(0 0 1) La2GeSi surface in P21/m
functional: RPBE
nitrogen adsorption energy calculated with the RPBE functional: -0.80 eV

(10-10) Sc3Ru4Al12 surface in P63/mmc
functional: RPBE
nitrogen adsorption energy calculated with the RPBE functional: -1.19 eV

(0 0 1) BaTaN2 surface in P4/nmm
functional: RPBE
nitrogen adsorption energy calculated with the RPBE functional: 0.38 eV

(1 1 0) Mg8Ni7RuRh8In8 surface in F-43m
functional: RPBE
nitrogen adsorption energy calculated with the RPBE functional: -0.79 eV
oxygen adsorption energy calculated with the RPBE functional: -0.41 eV
difference in energy of adsorption (N minus O) at the GGA-RPBE level: -0.38 eV

(10-10) LaNi2Zn3 surface in P6/mmm
functional: RPBE
nitrogen adsorption energy calculated with the RPBE functional: -1.09 eV

(1 1 0) Mg8Ni15RuIn8 surface in F-43m
functional: RPBE
nitrogen adsorption energy calculated with the RPBE functional: -0.69 eV
oxygen adsorption energy calculated with the RPBE functional: -0.65 eV
difference in energy of adsorption (N minus O) at the GGA-RPBE level: -0.04 eV

ZrNi2Zn3 in Imm2, (101) surface
functional: RPBE
nitrogen adsorption energy calculated with the RPBE functional: 0.12 eV

(0 0 1) La12AlGe8Si3 surface in Amm2
functional: RPBE
nitrogen adsorption energy calculated with the RPBE functional: -1.16 eV

(1 2 0) WMoCo2B2 surface in Pmn21
functional: RPBE
nitrogen adsorption energy calculated with the RPBE functional: -1.03 eV

Sm2Os3Zn in P63/mmc, (0001) surface, slab: large
functional: RPBE
nitrogen adsorption energy calculated with the RPBE functional: -1.14 eV
oxygen adsorption energy calculated with the RPBE functional: -0.61 eV
difference in energy of adsorption (N minus O) at the GGA-RPBE level: -0.53 eV

(0001) Tc3Co surface in P63/mmc
functional: RPBE
nitrogen adsorption energy calculated with the RPBE functional: -0.96 eV

(0 0 1) VFe7RuPd surface in P4mm, slab: large
functional: RPBE
nitrogen adsorption energy calculated with the RPBE functional: -0.16 eV
oxygen adsorption energy calculated with the RPBE functional: 0.41 eV
difference in energy of adsorption (N minus O) at the GGA-RPBE level: -0.56 eV